KNdGeS₄ (space group P2₁); r²SCAN+rVV10; mean phonon frequency (K): 98 cm-1; mean phonon frequency (Nd): 106 cm-1; mean phonon frequency (Ge): 216 cm-1; mean phonon frequency (S): 233 cm-1
ZrFeP (space group Pnma); r²SCAN; mean phonon frequency (Zr): 185 cm-1; mean phonon frequency (Fe): 188 cm-1; mean phonon frequency (P): 315 cm-1
bismuth selenide (Bi₂Se₃) (space group P2₁/m); r²SCAN+rVV10; mean phonon frequency (Bi): 74 cm-1; mean phonon frequency (Se): 120 cm-1
LiLa₂VO₆ (space group P1̄); r²SCAN; mean phonon frequency (Li): 418 cm-1; mean phonon frequency (La): 138 cm-1; mean phonon frequency (V): 416 cm-1; mean phonon frequency (O): 403 cm-1
BiSbTe₃ (space group P2/m); r²SCAN+rVV10; mean phonon frequency (Bi): 68 cm-1; mean phonon frequency (Sb): 87 cm-1; mean phonon frequency (Te): 89 cm-1
ThTa₂O₇ (space group C2/m); r²SCAN; mean phonon frequency (Th): 119 cm-1; mean phonon frequency (Ta): 189 cm-1; mean phonon frequency (O): 448 cm-1
CaNiGe (space group P4/nmm); r²SCAN; mean phonon frequency (Ca): 176 cm-1; mean phonon frequency (Ni): 143 cm-1; mean phonon frequency (Ge): 155 cm-1
double perovskite Sr₂ErMoO₆; r²SCAN+U; mean phonon frequency (Sr): 127 cm-1; mean phonon frequency (Er): 149 cm-1; mean phonon frequency (Mo): 260 cm-1; mean phonon frequency (O): 384 cm-1
BiNiIn2O6 (space group R3); r²SCAN+U; mean phonon frequency (Bi): 125 cm-1; mean phonon frequency (Ni): 200 cm-1; mean phonon frequency (In): 165 cm-1; mean phonon frequency (O): 378 cm-1
NiCoGaO₄ (space group P4₁22); r²SCAN+U; mean phonon frequency (Ni): 250 cm-1; mean phonon frequency (Co): 344 cm-1; mean phonon frequency (Ga): 247 cm-1; mean phonon frequency (O): 503 cm-1
CuZnPtO₄ (space group Imma); r²SCAN; mean phonon frequency (Cu): 216 cm-1; mean phonon frequency (Zn): 178 cm-1; mean phonon frequency (Pt): 204 cm-1; mean phonon frequency (O): 483 cm-1
MgNiP₂O₇ (space group C2); r²SCAN+U; mean phonon frequency (Mg): 291 cm-1; mean phonon frequency (Ni): 203 cm-1; mean phonon frequency (P): 651 cm-1; mean phonon frequency (O): 531 cm-1
SnO (space group Pmn21); r²SCAN+rVV10; mean phonon frequency (Sn): 133 cm-1; mean phonon frequency (O): 383 cm-1
Sr6Sb2AsP (space group P21/c); r²SCAN+rVV10; mean phonon frequency (Sr): 102 cm-1; mean phonon frequency (Sb): 82 cm-1; mean phonon frequency (As): 139 cm-1; mean phonon frequency (P): 224 cm-1
Y₂Si₃O₃N₄ melilite; r²SCAN; mean phonon frequency (Y): 167 cm-1; mean phonon frequency (Si): 561 cm-1; mean phonon frequency (O): 487 cm-1; mean phonon frequency (N): 614 cm-1
V3Si2O8 (space group Pc); r²SCAN+U; mean phonon frequency (V): 284 cm-1; mean phonon frequency (Si): 568 cm-1; mean phonon frequency (O): 512 cm-1